{"formula": "trigonal In4PbTe7", "sg": "#164", "xc": "DFT-LDA", "mean density of states in a window of roughly ±0.4 eV centred on EF [states/eV per atom]": 0.359}
{"formula": "Hf5NbC3N3", "sg": "P3m1", "case": "+1% biaxial strain in the (0001) plane", "xc": "DFT (PBE)", "mean density of states in a window of roughly ±0.4 eV centred on EF [states/eV per atom]": 0.260, "energy relative to the unstrained structure [meV/atom]": 3.648, "half-trace of the in-plane stress tensor (compression negative) [GPa]": 5.090}